Calculated properties

crystal & symmetry & system & theory & result \\
\hline
Na2TiF6 & P-31m & - & DFT-LDA & bulk modulus B 63 GPa \\
Cu2GeTe3 & Cm & - & DFT (PBEsol) & volume 26.2 Å^3/atom \\
YCuAs2 & C2/m & neutral Cu-on-Y antisite, 32-atom cell, from the pure elements & DFT (PBEsol) & formation energy E$_f$ 4.91 eV \\
GaAlBAs$_3$ & No. 8 & - & HSE06 hybrid DFT & a 12.63 Å; length of lattice vector b 3.766 Å; c-axis length 5.451 Å; volumetric mass density 4.716 g/cm3; mean nearest-neighbor separation 2.213 Å; β (conventional cell) 115.5 deg \\